Calculated properties

| crystal | case | functional | remark | effective two-electron correlation energy (U_eff) [eV] |
|---|---|---|---|---|
| N on O's site in amorphous InGaZnO4 | mean over 3 sites with 2 In + 1 Ga + 1 Zn around the replaced O | HSE06 hybrid DFT | a learned potential made the glass; not checked against measurements, and a related check on crystals missed; a single hole may be bound too weakly | 0.07 |